At the hybrid DFT (HSE06) level, a sheet of LaOI (P4/nmm, #129) (1L) shows an ionization energy of 7.23 eV.
According to WC, the TiCrO₄(100) surface (Pmn2₁, #31) (film thickness 5.8 Å) has an ionization energy of 5.43 eV.
According to DFT-PBEsol, the ScTaO₄(001) surface (C2/m, #12) (film thickness 6.5 Å) has an ionization energy of 6.66 eV.
At the DFT-PBEsol level, the InGaAlAs₃(100) surface (Imm2, #44) (film thickness 8.2 Å) shows an ionization energy of 5.01 eV.